DFT-r2SCAN predicts that tetragonal CaGeN$_2$ (space group I$\bar{4}$2d) has a largest longitudinal component of the piezoelectric stress tensor in any direction of 1.72 C/m2, a highest longitudinal piezoelectric charge constant d of 46.3 pC/N, a highest shear-mode piezoelectric charge coefficient of 228 pC/N, an absolute value of the hydrostatic piezoelectric charge coefficient of 0.0 pC/N, a piezoelectric voltage constant g$_{33}$ maximized over crystal orientation of 180 mV m/N and a maximum k_t² of 9.5 %.
HSE06 + spin-orbit coupling gives electron carriers in double perovskite Sr$_2$ScNbO$_6$ (space group P2$_1$/c) a thermopower at 600 K for a doping level of 1e+18 cm⁻³ of -716 uV/K, a thermopower at 600 K for a doping level of 1e+19 cm⁻³ of -518 uV/K, a thermopower at 600 K for a doping level of 1e+20 cm⁻³ of -325 uV/K and a thermopower at 600 K for a doping level of 1e+21 cm⁻³ of -147 uV/K.